At the rev-vdW-DF2 level, a sheet of TaNbCSe2 (remark: doubtful) shows a vacuum work function of 5.2 eV.
At the rev-vdW-DF2 level, a free-standing 2D crystal of In1 Sb2 Te4 (parallel bilayer, Te-on-Te stacking) shows a vacuum work function of 4.8 eV.
At the r²SCAN-L level, a free-standing 2D crystal of Ga1 In1 S1 Se2 (parallel bilayer, Se-on-Se stacking) (remark: doubtful: the k-mesh, or the interpolation on it, may be too coarse) shows a vacuum work function of 4.0 eV.
According to rev-vdW-DF2, a free-standing 2D crystal of In2 O1 (2L, θ = 180°, In atop In) has a vacuum work function of 4.3 eV.